Simulation summary

Task: estimate the r2SCAN result for the recoil ejection of HfF4 from the surface of non-crystalline HfO2 with F, in reconstructed form (kick along the outward normal to the group HfF4 as a whole with ligands that it shared with its neighbours, which has 2 Hf-O and 3 F-Hf bonds to the surface and whose Hf lies 1.90 Å below the highest atom, 1.19 nm² cell at 0 K) (remark: not checked against measurements; a learned potential made the glass).
Answer: frozen-atom removal energy (to take neutral HfF4 far away with every atom frozen) 12.96 eV

Q: What does r2SCAN give for the recoil ejection of H from the surface of Si0.5Ge0.5(100)-(2×1) with one H per dimer atom plus 19.6 additional O per nm² (kick along the outward normal to the H atom, which has 1 H-O bond to the surface and lies 0.63 Å below the highest atom, 1.22 nm² cell at 0 K) (remark: not checked against measurements)?
A: The frozen-atom removal energy (to take neutral H far away with every atom frozen) is 5.20 eV.

Task: estimate the r2SCAN result for the recoil ejection of F from the surface of slab of Si(100)-(2×1) with each dimer atom capped by one H and HF subsequently added at an areal density of 3.4 nm⁻² (kick along the outward normal to the F atom, which has 1 F-Si bond to the surface and is outermost, 1.18 nm² cell at 0 K) (remark: this method missed its lab check on differences between elements' cohesive energies).
Answer: frozen-atom removal energy (to take neutral F far away with every atom frozen) 6.74 eV